With PBEsol ΔSCF on r²SCAN+rVV10 geometries, we obtain for a surface Co atom (bonded to 9 Co, and to W of the adsorbate; 0.1 Å above the adsorbate-free surface's top heavy atom) beside reacted W(CO)6 (split into C5O5W (on Co) and CO (on Co)) on clean Co(0001) (coverage 1.19 per nm²) (remark: its lab check passed, but had no case like this; its calibration, in a metal, may not carry over; other products may be lower; about the mean of a spin-split line) a binding energy of the Co 2p3/2 photoemission line (zero at the Fermi level, calibrated using one measured line) of 778.17 eV.
With r²SCAN+rVV10//rev-vdW-DF2, we obtain for Co2Al9 (P21/c, no. 14) a formation energy from the elements of -0.28 eV atom⁻¹. Measurements on it find a formation enthalpy of -330 kJ/mol.
With r²SCAN ΔSCF on r²SCAN+rVV10 geometries, we obtain for a Si atom (in C3H9O3Si; bonded to 3 O, and to O of the surface) of the adsorbed product of the step O-H* + SiPh(OMe)3 → O-Si(OMe)3* + C6H6 on α-cristobalite SiO2(101) with 4.9 single silanols per nm² (coverage 0.61 per nm²) (remark: its lab check passed, but had no case like this; the product may have lower forms) a Si 2p3/2 BE (vs. E_vac of the adsorbate-free surface, one-point calibration to experiment) of 108.48 eV, a Si 2p3/2 relative binding energy (substrate line set to zero) of -0.16 eV, an initial-state Si 2p3/2 chemical shift referenced to the substrate signal of -0.25 eV and a relaxation contribution to the Si 2p3/2 chemical shift with respect to the substrate peak of 0.09 eV.
Calculations on N2 adsorbed on the hydroxylated bixbyite Y2O3 (111) surface (3.1 bridging OH nm⁻²) (coverage 0.52 per nm², intact) with ωB97M-V//r²SCAN+rVV10 (remark: not checked against measurements) yield an adsorption energy E_ads (negative = exothermic) of -0.25 eV.
With HSE06 + transition-state theory with a kT/h prefactor, we obtain for V_O defect in the interface region of a-Al2O3 on a-InGaZnO4 (1.6 Å into the amorphous InGaZnO4 from interface 2, total charge +1, reaction: H in the O vacancy → the vacancy + H on a nearby anion) (remark: one path at one site in one model; the products have a lower arrangement; not checked against measurements) a log10 kr (s⁻¹, ZPE-corrected, T = 125 °C) of 2.8 and a log10 kr (s⁻¹, ZPE-corrected, T = 400 °C) of 7.1.
With r²SCAN+rVV10, we obtain for a 5-layer stack of BN in Ab Ca Ab Ca Ac stacking (sites lettered from the bottom, anions in capitals) (remark: not checked against measurements) a conduction band minimum at M relative to the top vacuum level of -1.183 eV, a layer-projected weight of the conduction band minimum (CBM) on layer 1 from the bottom of 6 %, a layer-projected weight of the conduction band minimum (CBM) on layer 2 from the bottom of 17 %, a layer-projected weight of the conduction band minimum (CBM) on layer 3 from the bottom of 48 %, a layer-projected weight of the conduction band minimum (CBM) on layer 4 from the bottom of 23 % and a layer-projected weight of the conduction band minimum (CBM) on layer 5 from the bottom of 6 %.
With r²SCAN, we obtain for the asymmetric 26.5° grain boundary (7 -12 4)/(-13 -6 2) (Σ19) in bcc Mo (remark: not checked against measurements) an EGB of 1.57 J m-2.
With transition-state theory on ωB97M-V//r²SCAN+rVV10, we obtain for the reaction aniline → NHPh* + H* (by N-H scission, opening one of the surface's Si-Si bonds) on Si(100)-(2×1):OH,H (one pair per dimer, OH confined to one side of the dimer row) (1.18 nm² cell, gas at 10 Pa) (remark: r2SCAN+rVV10 missed its lab check on sticking probabilities; the saddle covers only part of the step) an Arrhenius activation energy of the surface reaction starting from the adsorbed state at 250 °C of 1.16 eV, a log10 of the first-order rate constant for reaction of the adsorbed species, in s⁻¹, at 250 °C of 1.7, a log10(k_rev/s⁻¹) at 250 °C of -1.3 and a log10 of the gross forward rate per site in s⁻¹ at 250 °C, not corrected for the reverse reaction of -5.3.